{"formula": "HfN5Ti5", "sg": "C2/m, monoclinic", "xc": "DFT (r2SCAN)", "formation energy from the elements [eV atom⁻¹]": -1.82}
{"formula": "LuScIr2", "sg": "P4/mmm", "xc": "DFT (r2SCAN)", "average vacancy-set energy [eV]": 1.86}
{"formula": "Ag6O8SSi", "sg": "I4_1/amd, tetragonal", "xc": "DFT (r2SCAN)", "sulfidation energy with H2S [eV per H₂S]": -3.91}
{"formula": "Au9Zn4", "sg": "I4/m, tetragonal", "xc": "DFT (r2SCAN)", "volume per atom [Å^3/atom]": 16.4}
{"formula": "wurtzite zinc monoselenide", "sg": "P6_3mc, hexagonal", "xc": "r2SCAN+rVV10", "equilibrium morphology flatness": 1, "weighted surface energy of the Wulff shape [J m-2]": 0.604, "measured": "ZnSe (F-43m): surface energy = 0.6 J/m² ((110) face, fracture energy, fracture experiments)"}
{"formula": "As2Cu3K3", "sg": "R-3m, rhombohedral", "xc": "hybrid DFT (HSE06)", "calculated electronic band gap [eV]": 2.03}
{"formula": "Y8FeNi7Bi8", "sg": "F-43m", "case": "(210) surface", "xc": "DFT (r2SCAN)", "surface formation energy [J m-2]": 1.22}
{"formula": "KAsSe2", "sg": "Cc", "case": "neutral Se vacancy, Se-rich", "xc": "DFT (r2SCAN)", "ΔE_f [eV]": 1.04}